| compound | symmetry | system | functional | remark | result |
|---|---|---|---|---|---|
| PtNi3Cu2Al4 | P3m1 | - | LDA | - | N(E) within ~0.2 eV of EF 0.507 states/eV per atom |
| La6RhCo2 intermetallic | P-31m | (10-10)-oriented surface, 12.1 Å thick film | r2SCAN | - | N(E) within ~0.2 eV of EF 1.056 states/eV per atom |
| HfTiNbSn | - | (110) film, about 12 Å thick, with Al for the outermost Sn | HSE06 | - | N(E) within ~0.2 eV of EF 0.722 states/eV per atom |
| IrO2 | P42/mnm | (100) surface, 9.0 Å film | LDA | doubtful: the cells may differ in a second way, such as a distortion that only some of them made, so their differences needn't come from the stated change | N(E) within ~0.2 eV of EF 0.716 states/eV per atom |
| PdNi2Al3 | P4/mmm | (101) surface, 13.8 Å film | r2SCAN | - | N(E) within ~0.2 eV of EF 0.442 states/eV per atom |
| Y3ScAg2 | P4/mmm | (110) surface, 10.1 Å film | HSEsol | - | N(E) within ~0.2 eV of EF 0.749 states/eV per atom |
| Hf4RhPd intermetallic | Cmmm | (010)-oriented surface, 10.5 Å thick film | HSE06 | - | N(E) within ~0.2 eV of EF 0.917 states/eV per atom |
| titanium vanadium germanide (Ti2VGe2) | P4/mbm | (101)-oriented surface, 6.2 Å thick film | HSE06 | - | N(E) within ~0.2 eV of EF 0.546 states/eV per atom |
| yttrium palladium silicide (YPd7Si2) | I4/mmm | (100)-oriented surface, 8.0 Å thick film | PBEsol | - | N(E) within ~0.2 eV of EF 0.444 states/eV per atom |
| Ca2LaNi | P4mm | - | HSEsol | - | N(E) within ~0.2 eV of EF 0.606 states/eV per atom; average band velocity magnitude at EF 4.368 10⁵ m/s |
| RuIrCuAl intermetallic | P4mm | (110)-oriented surface, 6.1 Å thick film | HSE06 | - | N(E) within ~0.2 eV of EF 0.588 states/eV per atom |
| ruthenium silicide (Ru2Si) | - | (010) film, ~8 Å thick, outermost Ru replaced by Co | PBEsol | - | N(E) within ~0.2 eV of EF 1.053 states/eV per atom; spin polarization P close to the Fermi level -29.79 %; max. atomic spin moment ms 1.197 μB |
| zirconium niobium telluride (ZrNb2Te6) | C2/m | sheet, 1L | HLE17 | doubtful: the cells may differ in a second way, such as a distortion that only some of them made, so their differences needn't come from the stated change | N(E) within ~0.2 eV of EF 0.764 states/eV per atom |
| Ag3CuAl3 intermetallic | I4mm | - | vdW-DF-cx | - | N(E) within ~0.2 eV of EF 0.281 states/eV per atom |
| In3NSb2 | I-4m2 | - | r2SCAN | - | N(E) within ~0.2 eV of EF 0.205 states/eV per atom |
| cobalt aluminum silicide (Co3Al2Si) | P4/mmm | (110)-oriented surface, 7.9 Å thick film | LDA | - | N(E) within ~0.2 eV of EF 0.478 states/eV per atom; spin polarization P close to the Fermi level 3.54 %; max. atomic spin moment ms 0.145 μB |
| CaCuBi intermetallic | P4/nmm | - | vdW-DF-cx | - | N(E) within ~0.2 eV of EF 0.148 states/eV per atom |
| palladium tantalum fluoride (PdTaF6) | C2/m | sheet, N = 2 layers | LDA | doubtful: the average over energy may be far from the value at the Fermi level itself, and can even change the other way | N(E) within ~0.2 eV of EF 0.644 states/eV per atom |
| Nb8Ru | I4/mmm | (101) surface, 12.3 Å film | r²SCAN+SOC | - | N(E) within ~0.2 eV of EF 0.917 states/eV per atom |
| ruthenium rhodium telluride (RuRhTe4) | P21/c | (001)-oriented surface, 12.8 Å thick film | vdW-DF3-opt1 | - | N(E) within ~0.2 eV of EF 0.478 states/eV per atom |
| Co2CaBP | I4mm | (100)-oriented surface, 7.2 Å thick film | HSE06 | - | N(E) within ~0.2 eV of EF 0.362 states/eV per atom |
| NbMo2Pt | Ama2 | (110) surface, 6.1 Å film | r2SCAN | - | N(E) within ~0.2 eV of EF 0.915 states/eV per atom |
| AuCu2Zn intermetallic | Pmm2 | (110)-oriented surface, 4.3 Å thick film | HSE12s | doubtful | N(E) within ~0.2 eV of EF 0.253 states/eV per atom |
| Lu2PbCl2 | R-3m | sheet, 2 layers | vdW-DF-cx | - | N(E) within ~0.2 eV of EF 0.202 states/eV per atom |